Simulation summary

[r²SCAN] BaSr2Fe2O6 in I4/mmm, (101) surface, 3.8 Å film (remark: not the ground state): mean NN distance = 2.077 Å, slab thickness between the outermost nuclei = 3.278 Å, minimum nearest-neighbour distance = 1.858 Å
[r²SCAN] orthorhombic HfTa3Si2(110) surface in Fmm2, No. 42, film thickness 8.8 Å: mean NN distance = 2.607 Å, slab thickness between the outermost nuclei = 7.166 Å, minimum nearest-neighbour distance = 2.536 Å
[GGA-PBEsol] orthorhombic NiBi3(010) surface in Pnma, No. 62, film thickness 6.1 Å: mean NN distance = 2.598 Å, slab thickness between the outermost nuclei = 4.952 Å, minimum nearest-neighbour distance = 2.472 Å
[r²SCAN] orthorhombic Sc3CAs(100) surface in Cmcm, No. 63, film thickness 5.3 Å: mean NN distance = 2.313 Å, slab thickness between the outermost nuclei = 4.259 Å, minimum nearest-neighbour distance = 2.170 Å
[HSE06+D3] triclinic Bi3Sb3S2Te7 in P1, No. 1, 2D sheet, 1-layer: mean NN distance = 2.820 Å, thickness between the outermost atoms = 7.588 Å, lattice constant a = 4.303 Å, b-axis length = 11.14 Å
[r²SCAN] tetragonal HfAgZn(100) surface in I4mm, No. 107, film thickness 7.6 Å: mean NN distance = 2.723 Å, slab thickness between the outermost nuclei = 6.518 Å, minimum nearest-neighbour distance = 2.668 Å
[r²SCAN] trigonal Pt2NiAgAl6(11-20) surface in P3m1, No. 156, film thickness 4.2 Å: mean NN distance = 2.489 Å, slab thickness between the outermost nuclei = 2.547 Å, minimum nearest-neighbour distance = 2.372 Å
[r²SCAN] trigonal Fe7Ni2(0001) surface in P-3m1, No. 164, film thickness 21.9 Å: mean NN distance = 2.421 Å, slab thickness between the outermost nuclei = 21.11 Å, minimum nearest-neighbour distance = 2.316 Å
[r²SCAN] monoclinic Pd2NiTe6(010) surface in C2/m, No. 12, film thickness 4.0 Å: mean NN distance = 2.535 Å, slab thickness between the outermost nuclei = 2.579 Å, minimum nearest-neighbour distance = 2.459 Å
[r²SCAN] SrRhAs in P63/mmc, (11-20) surface, 8.3 Å film: mean NN distance = 2.606 Å, slab thickness between the outermost nuclei = 6.309 Å, minimum nearest-neighbour distance = 2.302 Å
[r²SCAN] monoclinic Rh2Pt5(001) surface in C2/m, No. 12, film thickness 18.2 Å: mean NN distance = 2.701 Å, slab thickness between the outermost nuclei = 17.13 Å, minimum nearest-neighbour distance = 2.645 Å
[r²SCAN] tetragonal YPt3As(100) surface in I4mm, No. 107, film thickness 8.0 Å: mean NN distance = 2.495 Å, slab thickness between the outermost nuclei = 7.020 Å, minimum nearest-neighbour distance = 2.346 Å
[HSE] CdZn4Te5 in I-4, (100) surface, 19.4 Å film: mean NN distance = 2.621 Å, slab thickness between the outermost nuclei = 19.52 Å, minimum nearest-neighbour distance = 2.463 Å
[GGA-PBEsol] NiV2Se4, slab cut parallel to the (010) plane, ~8 Å thick, outermost Se replaced by Te: mean NN distance = 2.391 Å, thickness between the outermost atoms = 7.736 Å, distance from a substituted site to the nearest host atom in the film = 2.502 Å
[HSE06+D3] monoclinic LuSbI6 in C2, No. 5, 2D sheet, 2-layer-thick film: mean NN distance = 2.988 Å, thickness between the outermost atoms = 10.65 Å, average spacing between neighboring layers = 7.173 Å
[r²SCAN] Hf5Ru4Co in P4/mmm, (110) surface, 4.5 Å film: mean NN distance = 2.592 Å, slab thickness between the outermost nuclei = 2.237 Å, minimum nearest-neighbour distance = 2.502 Å